DFT results

Q: What does r2SCAN meta-GGA give for Mn$_{7}$Cr$_{2}$Sc$_{3}$ (space group C2)?
A: The states at the Fermi level per eV per atom of its element (Sc 3d) is 0.91, the states at the Fermi level per eV per atom of its element (Cr 3d) is 0.46 and the states at the Fermi level per eV per atom of its element (Mn 3d) is 0.50.

Task: estimate the r2SCAN meta-GGA result for CaLaCu2 (space group P21/m).
Answer: states at the Fermi level per eV per atom of its element (Ca 3d) 0.41, states at the Fermi level per eV per atom of its element (La 5d) 1.23, states at the Fermi level per eV per atom of its element (La 4f) 0.10 and states at the Fermi level per eV per atom of its element (Cu 3d) 0.053